We ran GFN1-xTB (tight binding) on hexagonal WNbS4 [P-6m2] ((0001) plane strained biaxially by -1%) and found that its density of states N(E) averaged over approximately E_F ± 0.2 eV is 0.715 states/eV per atom, its E(ε) − E(0) is 1.809 meV/atom and its ⟨σ_∥⟩ (tension positive) is -1.970 GPa.
We ran rVV10 on WVSTe3 [P3m1] (remark: doubtful) and found that its density of states N(E) averaged over approximately E_F ± 0.2 eV is 0.191 states/eV per atom and its spin polarization near the Fermi level is -30.87 %.
When rhombohedral FePt [R-3m] is calculated with DFT-PBE, the density of states N(E) averaged over approximately E_F ± 0.2 eV is 0.746 states/eV per atom, the average band velocity magnitude at E_F is 4.529 10⁵ m/s, the spin polarization near the Fermi level is -50.16 % and the largest atomic spin magnetic moment is 2.841 μB. In the lab, FePt (chemically ordered) shows an ordered moment of 2.8 μB (for Fe, neutron diffraction).
When a sheet of CuSn3O4 (+3% uniaxial strain in its plane, at right angles to a shortest lattice vector) is calculated with DFT-PBEsol (remark: doubtful), the density of states N(E) averaged over approximately E_F ± 0.2 eV is 0.220 states/eV per atom.
We ran DFT-PBE on trigonal ZrVN2 [P-3m1] ((0001) plane strained biaxially by -4.5%, remaining dimensions unchanged) and found that its density of states N(E) averaged over approximately E_F ± 0.2 eV is 0.576 states/eV per atom and its average band velocity magnitude at E_F is 3.720 10⁵ m/s.
We ran PBE+D3(BJ) on TaWSe4 [P-6m2] (+2% uniaxial strain along [11-20]) and found that its density of states N(E) averaged over approximately E_F ± 0.2 eV is 0.433 states/eV per atom, its E(ε) − E(0) is 3.835 meV/atom and its σ (uniaxial, tension positive) is 3.012 GPa.
When monoclinic MnFeAlAs [P21] (+1% strain applied along the [100] axis) is calculated with DFT-PBEsol, the density of states N(E) averaged over approximately E_F ± 0.2 eV is 0.607 states/eV per atom, the spin polarization near the Fermi level is -59.78 %, the largest atomic spin magnetic moment is 1.920 μB, the E(ε) − E(0) is 0.921 meV/atom and the σ (uniaxial, tension positive) is 2.308 GPa.
We ran optB88-vdW on ThOs2Si2 [I4/mmm] (+1.5% uniaxial strain along [001]) and found that its density of states N(E) averaged over approximately E_F ± 0.2 eV is 0.542 states/eV per atom.